* monoclinic Ag2In6Sn (#8), neutral point defect C_i, supercell of 27 atoms: LDA density of electronic states g(E) within roughly 0.4 eV on either side of the Fermi level 0.406 states/eV per atom
* tetragonal Mg2NSnY (#123), neutral point defect Vac_Y, supercell of 30 atoms: r2SCAN density of electronic states g(E) within roughly 0.4 eV on either side of the Fermi level 0.281 states/eV per atom
* tetragonal Pd5SiY (#123), point defect Au_Pd (12-fold site), substitution level 1/20: r2SCAN density of electronic states g(E) within roughly 0.4 eV on either side of the Fermi level 0.186 states/eV per atom
* La2Cu2Al3Ga3 (C2): SG4 density of electronic states g(E) within roughly 0.4 eV on either side of the Fermi level 0.291 states/eV per atom, ΔH_mix relative to LaCuGa3 (I4mm) and LaCuAl3 (I4mm) -31.62 meV atom⁻¹
* trigonal ordered Hf0.5Ti0.5Se1.5Te0.5 (#156), point defect Sb_Te, substitution level 1/4: LDA density of electronic states g(E) within roughly 0.4 eV on either side of the Fermi level 0.447 states/eV per atom
* hexagonal Ni2SbZr (#194): PBEsol density of electronic states g(E) within roughly 0.4 eV on either side of the Fermi level 0.620 states/eV per atom
* tetragonal Ca2InPd (#123), neutral point defect Ca_Pd, supercell of 32 atoms: vdW-DF3-opt2 density of electronic states g(E) within roughly 0.4 eV on either side of the Fermi level 0.586 states/eV per atom
* trigonal Al2C2HfV3 (#156), neutral point defect Va_V (site 3 of 3), supercell of 32 atoms: rev-vdW-DF2 density of electronic states g(E) within roughly 0.4 eV on either side of the Fermi level 0.535 states/eV per atom
* L12 TaCo3 (Pm-3m): HSE06 density of electronic states g(E) within roughly 0.4 eV on either side of the Fermi level 0.385 states/eV per atom
* tetragonal AgCa4Mg (#123): mBEEF density of electronic states g(E) within roughly 0.4 eV on either side of the Fermi level 0.838 states/eV per atom
* monoclinic AlNi4 (#12), point defect Si_Al, substitution level 1/6: HSE06 density of electronic states g(E) within roughly 0.4 eV on either side of the Fermi level 0.676 states/eV per atom
* orthorhombic LaPd (#62), point defect Zr_La, 25% Zr doping: PBEsol density of electronic states g(E) within roughly 0.4 eV on either side of the Fermi level 0.783 states/eV per atom